Calculated properties

Calculations on the protolytic ligand substitution of HfCl4(g) with CH3CH(CH3)OH(g) that produces Hf(CH3CH(CH3)O)Cl3(g) and releases HCl(g) with ωB97X-D3(BJ) yield an activation entropy at 298 K and 1 bar (from separated reactants, singlet path) of -163.6 J/(mol K) and a zero-point contribution to the activation enthalpy (from separated reactants, singlet path) of -9.5 kJ/mol.
With ωB97X-D3(BJ), we obtain for the gas-phase protolysis Pt(CH3)Cp(OH)2 + H2O → PtCp(OH)3 + CH4 an activation entropy at 298 K and 1 bar (from separated reactants, singlet path) of -166.5 J/(mol K) and a zero-point contribution to the activation enthalpy (from separated reactants, singlet path) of -1.5 kJ/mol.
With ωB97X-D3(BJ), we obtain for the formation of Si(CH2)(CH3)3 and OH from Si(CH3)4 and a free O atom via gas-phase abstraction an activation entropy at 298 K and 1 bar (from separated reactants, triplet path) of -97.0 J/(mol K) and a zero-point contribution to the activation enthalpy (from separated reactants, triplet path) of -15.7 kJ/mol.
With ωB97X-D3(BJ), we obtain for the gas-phase abstraction Ru(acac)3 + CH3 → Ru(CH3C(O)CHC(CH2)O)(acac)2 + CH4 (acac: acetylacetonate) an activation entropy at 298 K and 1 bar (from separated reactants, triplet path) of -146.6 J/(mol K) and a zero-point contribution to the activation enthalpy (from separated reactants, triplet path) of -1.7 kJ/mol.
Calculations on the gas-phase reaction MoCp2 + Si(NH2)(OSiH3)3 → MoH(NHSi(OSiH3)3)Cp2 (second reactant: a molecular model of an amino group on oxide; surface modeled: silicon oxynitride) with ωB97X-D3(BJ) yield an activation entropy at 298 K and 1 bar (from separated reactants, singlet path) of -238.6 J/(mol K) and a zero-point contribution to the activation enthalpy (from separated reactants, singlet path) of 3.6 kJ/mol.
Calculations on the gas-phase protolysis Rh(C2H4)2(acac) + N2H4 → Rh(NH2NH)(C2H4)2 + Hacac (Hacac: acetylacetone (enol), acac: acetylacetonate) with ωB97X-D3(BJ) yield an activation entropy at 298 K and 1 bar (from separated reactants, singlet path) of -164.5 J/(mol K) and a zero-point contribution to the activation enthalpy (from separated reactants, singlet path) of 1.0 kJ/mol.
With PBE0-D3(BJ), we obtain for the gas-phase reaction B(OtBu)3 → B(OH)(OtBu)2 + Me2C=CH2 (remark: not checked against measurements) an activation entropy at 298 K and 1 bar (one step) of 25 J/(mol K).
With ωB97X-D3(BJ), we obtain for the gas-phase reaction of MoI4 with H2 giving the oxidative-addition product MoH2I4 an activation entropy at 298 K and 1 bar (from separated reactants, singlet path) of -115.2 J/(mol K) and a zero-point contribution to the activation enthalpy (from separated reactants, singlet path) of 12.9 kJ/mol.
Calculations on the gas-phase protolysis SiF3I + HI → SiF2I2 + HF with ωB97X-D3(BJ) yield an activation entropy at 298 K and 1 bar (from separated reactants, singlet path) of -138.0 J/(mol K) and a zero-point contribution to the activation enthalpy (from separated reactants, singlet path) of 4.9 kJ/mol.
With ωB97X-D3(BJ), we obtain for the abstraction NbF5(g) + GeH3(g) → NbF4(g) + GeH3F(g) an activation entropy at 298 K and 1 bar (from separated reactants, doublet path) of -148.1 J/(mol K) and a zero-point contribution to the activation enthalpy (from separated reactants, doublet path) of 6.9 kJ/mol.